Simulation summary

monoclinic (P21/c) HfO2 with La on 12.5% of the cation sites and compensating vacancies on 3.12% of the O sites, clamped to the polar phase's (111) plane at +2% biaxial strain, in its own lowest orientation, one quasi-random Hf28La4O62 cell by r2SCAN+rVV10 → density 9.774 g/cm³, effective polar phonon frequency 311 cm-1
amorphous HfO2 with 6.7 OH per nm², reaction O-H* + Hf(OtBu)4 → O-Hf(OtBu)3* + tBuOH (Hf(OtBu)4 = tetrakis(tert-butoxo)hafnium) at a full inhibitor layer of bis(dimethylamino)dimethylsilane (bound by SiMe2(NMe2)2 + H* → SiC4H12N* + C2H7N; 1.7 per nm²), 1.19 nm² cell by optB88-vdW//r2SCAN+rVV10 (remark: not checked against measurements; a surface atom is drawn up, over an unknown barrier; one patch of a glass that a learned potential made) → reaction energy (from the separated reactants to the adsorbed products) -0.29 eV, reaction energy (from the separated reactants to the separated products) 0.27 eV